First-principles data

Formula & Space group & Case & Functional & Remark & Result \\
\hline
zinc-blende GaAs & F-43m & N on As's site next to O on As's site, charge 0, spin 1/2, about Cs symmetry, nucleus: Ga with 1 N at 2.03 Å and 3 As at 2.48 to 2.50 Å, 3.38 Å from the atom with the most spin & r2SCAN on HSE06 geometries & this charge is never the stable one & net spin on the atom (in its Voronoi cell) 0.014 electrons \\
quartz (silica) & P3$_2$21, No. 154 & (S$_\text{O}$ + Hf$_\text{Si}$) complex, charge -1, spin 1/2, about C1 symmetry, nucleus: O with 2 Si at 1.59 to 1.64 Å, 3.82 Å from the atom with the most spin & DFT-HSE06 & this charge is never the stable one & principal ¹⁷O hyperfine value (smallest in size) -14.3 MHz; principal ¹⁷O hyperfine value (middle in size) -14.5 MHz; principal ¹⁷O hyperfine value (largest in size) -27.2 MHz; core-polarization part of the isotropic ¹⁷O hyperfine coupling 3.01 MHz \\
Ga on Al's site near the interface of Al2O3 on GaN(0001) & - & 1.7 Å into the amorphous Al2O3 from interface 1, the Ga face, (0001), of GaN against Al2O3, at a site bonded to 5 O, Fermi level at the VBM of GaN, against α-Ga and fcc Al & DFT-HSE06 & one site in one model; includes a wider rearrangement of the stack; a hybrid's energy for a metal is a doubtful reference; not checked against measurements & formation energy (charge 0) 2.45 eV \\
SiO$_2$/Si(001) structure after nitridation & - & added O atom (bonded to 1 H at 0.96 Å and 1 Si at 1.64 Å with an angle of 125°; 0.2 Å into the amorphous SiO2 from the interface) at a Si dangling bond (backed by three Si) with added OH (charge 0; 0.1 Å into the Si from the interface) in a stack & DFT-HSE06 & one small model of the interface & intrinsic-atomic-orbital (IAO) charge of O (ground state) -0.83 e \\
Si(OSiH$_3$)(SiH$_3$)$_2$-H cluster (model of silicon's native oxide) with its Si-H bond oxidized by H$_2$SO$_5$ in water & - & concerted oxidation pathway, 3 extra explicit waters, 1 mol L⁻¹ pre-associated etchant & ωB97M-V/SMD//B3LYP-D4 & this method missed its lab check & gas-phase electronic part of the Gibbs energy barrier at 25 °C 11.8 kJ/mol; continuum solvation part of the Gibbs energy barrier at 25 °C 76.6 kJ/mol; zero-point part of the Gibbs energy barrier at 25 °C -5.7 kJ/mol; thermal enthalpy part of the Gibbs energy barrier at 25 °C 3.1 kJ/mol; entropic (-TΔS) part of the Gibbs energy barrier at 25 °C 48.2 kJ/mol \\
reaction of HBr with Al(OH)$_2$(H$_2$O)–PH$_2$ (model compound for AlP) that cleaves the Al–P linkage in aqueous solution & - & with 3 extra waters treated explicitly, 1 mol L⁻¹ preassembled etchant, metal first coordinates the incoming group & r2SCAN-D4/SMD//B3LYP-D4 & this method missed its lab check; includes the metal's uptake of water; the metal may hold too few waters & Gibbs energy of the reactant complex relative to the separated reactants (25 °C) -26.8 kJ/mol; Gibbs energy of the first transition state relative to the separated reactants (H transfer, 25 °C) 1.8 kJ/mol; Gibbs energy of the first intermediate relative to the separated reactants (with the bond whole and no new group other than water on the metal, 25 °C) -77.7 kJ/mol; Gibbs energy of the second transition state relative to the separated reactants (Al-Br forms, 25 °C) -37.2 kJ/mol; Gibbs energy of the second intermediate relative to the separated reactants (with the bond whole and a new group other than water on the metal, 25 °C) -55.1 kJ/mol; Gibbs energy of the product complex relative to the separated reactants (25 °C) -86.2 kJ/mol \\
the reaction Co(iPr-amd)2* → Co(CH3CH(CH2)NC(CH3)NCH(CH3)CH3)(iPr-amd)* + H* on Co/Si-terminated CoSi(100) precovered with 2.6 CH3 per nm² & - & 1.56 nm² cell, iPr-amd: N,N'-diisopropylacetamidinate & rev-vdW-DF2 & this method missed its lab check on clean surfaces' barriers & energy of the transition state relative to the gas-phase reactant -2.27 eV \\
In-Ga-O in the amorphous phase (In:Ga at. ratio 2:1) & - & Ga atom (bonded to 4 O at 1.79 to 1.89 Å), quenched structure 3, no defects & DFT-r2SCAN & such values missed their lab check; a learned potential made the glass & quadrupole coupling C_Q of ⁷¹Ga -22.5 MHz; field-gradient asymmetry η 0.47 \\
bare monoclinic HfO$_2$ ($\bar{1}$11) slab & - & band of the antisymmetric C-H stretch of CH3 bonded to N (the 2nd highest in wavenumber of 3 such; 2 modes per cell) at the reacting site after the step SiMe2(NMe2)2 → SiMe2(NMe2)* + NMe2*, computational cell 1.3 nm² in area & rev-vdW-DF2 & not checked against measurements; the product may have lower forms & infrared intensity (per cell, field normal to the surface) 15 km/mol \\
Si (silicon) & - & (S$_\text{Si}$ + N$_\text{Si}$) complex, charge 0, spin 1/2, about C3v symmetry, nucleus: Si with 1 N at 1.83 Å and 3 Si at 2.36 to 2.42 Å, 4.58 Å from the atom with the most spin, mean of 3 alike & DD-PBE0 on HSE06 geometries & the cell is far too small for this state; sensitive to the k-mesh; rough, as it's sensitive to the k-mesh; the isotropic part lacks core polarization & isotropic ²⁹Si hyperfine coupling a -5.37 MHz; axial ²⁹Si hyperfine coupling b (A∥ = a + 2b) -1.19 MHz \\
the reaction CF* → C* + F* on Ru(0001) precovered with 3.9 O per nm² & - & 1.02 nm² cell & harmonic transition-state theory on RPBE//rev-vdW-DF2 & - & log10 of the forward rate constant in s⁻¹ (200 °C) 0.3; log10 of the forward rate constant in s⁻¹ (300 °C) 2.5; log10 of the forward rate constant in s⁻¹ (400 °C) 4.1; log10 of the backward rate constant in s⁻¹ (300 °C, per site at unit coverages) 2.2 \\
non-polar orthorhombic ZrO$_2$ (space group Pbcn) co-doped with 6.25 cat.% Ba and 12.5 cat.% Nb & - & zero pressure, one Zr$_{26}$Nb$_4$Ba$_2$O$_{64}$ SQS & r2SCAN+rVV10 & not checked against measurements & shortest edge of the pseudocubic cell 5.023 Å; middle edge of the pseudocubic cell 5.212 Å; longest edge of the pseudocubic cell 5.612 Å \\
As on Se's site in free-standing monolayer 1T-SnSe2 & - & - & DFT-HSE06 & the same atoms are lower as another defect; such values missed their lab check & transition level above valence band (+1/-1) 0.97 eV; transition level below conduction band (+1/-1) 0.55 eV; transition level relative to the vacuum level (+1/-1) -5.61 eV \\
atomic nitrogen incorporated interstitially just below the Al-terminated (001) facet of θ-CuAl$_2$ & - & most favorable subsurface site in the 2.15–5 Å depth range for the most weakly adsorbed atom at a coverage of 9.6 N atoms per nm² (7 per supercell), the rest left on the surface & rev-vdW-DF2 & the layer reconstructs the surface, and other reconstructions may be lower; a whole plane shifted sideways, so it may depend on the slab's size; metastable, as a structure with another adatom moved lies lower & height of N above the clean surface's top atoms -3.59 Å; distance from N to the nearest Al 1.87 Å; distance from N to the nearest other N of the layer 4.83 Å; Bader charge of N -2.39 e \\
a free-standing (001) film of 6 cation layers cut from monoclinic (P21/c) ZrO2 & - & 2×1 cell, bare, doped with 2 Lu for Zr and 1 O vacancy per 54 Å² cell, dopants in the second cation layer & one-shot HSE06 on r2SCAN+rVV10 orbitals and geometries & the same calculation in r2SCAN+rVV10 missed its lab check; includes a move of the O vacancy to the surface; the doped film is only metastable with the dopants in the middle & segregation energy from the film's middle (negative if favorable) -0.506 eV per Lu \\
reaction Rh(C2H4)2(acac)* → Rh(C2H4)2* + acac* on Rh(211) precovered with 1.7 acac per nm² & - & 1.78 nm² cell, acac: acetylacetonate & harmonic transition-state theory on optB88-vdW//rev-vdW-DF2 & the same calculation in rev-vdW-DF2 missed its lab check on clean surfaces' barriers; a lower path may have been missed; DFT didn't follow the whole path; may be too fast, as any rise to the separated fragments isn't counted & log10 of the forward rate constant in s⁻¹ (200 °C) 8.5; log10 of the forward rate constant in s⁻¹ (300 °C) 9.5; log10 of the forward rate constant in s⁻¹ (400 °C) 10.3 \\